First-principles data

wurtzite SiGe, (112̄0) surface plane, H-capped slab of thickness 7.9 Å by PBE -> z_max − z_min of the non-H nuclei in the slab 5.847 Å, minimum interatomic distance excluding H atoms 2.402 Å
lonsdaleite Ge, (112̄0) surface plane, H-capped slab of thickness 8.0 Å by PBEsol -> z_max − z_min of the non-H nuclei in the slab 5.927 Å, minimum interatomic distance excluding H atoms 2.437 Å
trigonal SnGe₃ [P3m1, no. 156], (112̄0) surface plane, H-capped slab of thickness 4.2 Å by PBEsol -> z_max − z_min of the non-H nuclei in the slab 2.142 Å, minimum interatomic distance excluding H atoms 2.425 Å
lonsdaleite (C) [P63/mmc], (0001) surface, 12.5 Å film, hydrogen-capped by PBEsol -> z_max − z_min of the non-H nuclei in the slab 10.89 Å, minimum interatomic distance excluding H atoms 1.525 Å
2H-SiC [P63mc], (10-10) surface, 5.4 Å film, hydrogen-capped by PBE -> z_max − z_min of the non-H nuclei in the slab 3.522 Å, minimum interatomic distance excluding H atoms 1.881 Å
cubic SnGe [F4̄3m, no. 216], (110) surface plane, H-capped slab of thickness 6.6 Å by PBE -> z_max − z_min of the non-H nuclei in the slab 4.292 Å, minimum interatomic distance excluding H atoms 2.657 Å
open-framework Si (Si24) [Cmcm], (001) surface, 6.4 Å film, hydrogen-capped by PBE -> z_max − z_min of the non-H nuclei in the slab 3.950 Å, minimum interatomic distance excluding H atoms 2.344 Å
SiSn [F-43m], (110) surface, 6.4 Å film, hydrogen-capped by PBE -> z_max − z_min of the non-H nuclei in the slab 4.224 Å, minimum interatomic distance excluding H atoms 2.604 Å
rhombohedral Sn₂GeSi [R3m, no. 160], (112̄0) surface plane, H-capped slab of thickness 8.6 Å by PBEsol -> z_max − z_min of the non-H nuclei in the slab 6.423 Å, minimum interatomic distance excluding H atoms 2.578 Å